Calculated properties

r2SCAN run on TiRhIrZn (#216), (111) surface plane, terminated by half a layer of Rh, with Ti beneath finished: vacuum work function = 4.0 eV
r2SCAN run on Ba5Mg2 (Ibam), (010) surface, ending in Ba over Mg finished: vacuum work function = 2.4 eV
r2SCAN run on CrB-type HfAl, (021) surface plane, Al-terminated, with Hf beneath finished: vacuum work function = 4.5 eV
r2SCAN run on Rh7Bi4S4 (C2/m), (20-1) surface, ending in half a plane of Rh over Bi finished: vacuum work function = 4.4 eV
r2SCAN run on SrNiSi3 (#107), (001) surface plane, Ni-terminated, with 2 Si beneath finished: vacuum work function = 4.7 eV
r2SCAN run on Ce5AgSn3 (#193), (10-10) surface plane, Sn-terminated, with Ce beneath finished: vacuum work function = 3.7 eV
r2SCAN run on Tb2Cu2In (#127), (110) surface plane, Tb-terminated, with 2 In beneath finished: vacuum work function = 3.5 eV
r2SCAN run on Ru2AlSn (#225), (111) surface plane, Ru-terminated, with Al beneath finished: vacuum work function = 4.4 eV
r2SCAN run on YCo4B4 (#137), (001) surface plane, terminated by 2 Co, with 2 B beneath finished: vacuum work function = 4.7 eV
r2SCAN run on Ta3Mo3N4 (#99), (001) surface plane, N-terminated, with Ta, Mo, Ta, N, N and Ta beneath finished: vacuum work function = 2.9 eV
r2SCAN run on La3Ni2In3 (#12), (100) surface plane, In-terminated, with La beneath finished: vacuum work function = 3.4 eV
r2SCAN run on NpRh2Ge2 (#139), (001) surface plane, Ge-terminated, with 2 Rh beneath finished: vacuum work function = 4.6 eV